DFT results

Formula & System & Theory & Remark & Harmonic O-H stretching frequency [1/cm] & d_O-H [Å] & net Bader charge of H [e] \\
\hline
interstitial hydrogen in amorphous indium tungsten zinc oxide (In:W:Zn = 3:1:2) & charge +1, hydroxyl O bonded to In at 2.21, 2.25 and 2.25 Å, next O at 1.52 Å from H & r2SCAN meta-GGA & a learned potential made the glass; this method's wavenumbers just missed their lab check & 2510 & 1.029 & 0.63 \\
interstitial H in amorphous In-Sn oxide (In:Sn = 5:1) & charge +1, as a hydroxyl whose O is bonded to In at 2.16 Å, In at 2.27 Å, In at 2.39 Å, with the next O 2.23 Å from H & r2SCAN meta-GGA & a learned potential made the glass; this method's wavenumbers just missed their lab check & 3639 & 0.973 & 0.58 \\
interstitial hydrogen in amorphous indium gallium magnesium oxide (In:Ga:Mg = 1:1:1) & charge -1, hydroxyl O bonded to Mg at 2.06 Å and In at 2.17 and 2.31 Å, next O at 2.69 Å from H & r2SCAN meta-GGA & a learned potential made the glass; this method's wavenumbers just missed their lab check & 3344 & 0.979 & 0.48 \\
interstitial hydrogen in amorphous tin zinc oxide (Sn:Zn = 1:2) & charge +1, hydroxyl O bonded to Zn at 2.02, 2.03 and 2.07 Å, next O at 1.79 Å from H & r2SCAN meta-GGA & a learned potential made the glass; this method's wavenumbers just missed their lab check & 3276 & 0.989 & 0.61 \\
interstitial H in amorphous SnO2 & charge -1, as a hydroxyl whose O is bonded to Sn at 2.08 Å, Sn at 2.14 Å, with the next O 1.53 Å from H & r2SCAN meta-GGA & a learned potential made the glass; this method's wavenumbers just missed their lab check & 2521 & 1.028 & 0.63 \\
interstitial hydrogen in amorphous indium silicon oxide (In:Si = 14:1) & charge -1, hydroxyl O bonded to In at 2.11, 2.22 and 2.58 Å, next O at 1.6 Å from H & r2SCAN meta-GGA & a learned potential made the glass; this method's wavenumbers just missed their lab check & 3085 & 0.996 & 0.62 \\
interstitial hydrogen in amorphous indium gallium tin oxide (In:Ga:Sn = 1:1:1) & defect charge -1, hydroxyl bridging Sn and In via its O, with bonds of 2.06 and 2.33 Å respectively, H to next O 1.93 Å & r2SCAN meta-GGA & a learned potential made the glass; this method's wavenumbers just missed their lab check & 3647 & 0.970 & 0.60 \\
interstitial H in amorphous In2O3 (in cells of 150 atoms) & charge +1, as a hydroxyl whose O is bonded to In at 2.18 Å, In at 2.23 Å, In at 2.27 Å, with the next O 1.59 Å from H & r2SCAN meta-GGA & a learned potential made the glass; this method's wavenumbers just missed their lab check & 2866 & 1.008 & 0.62 \\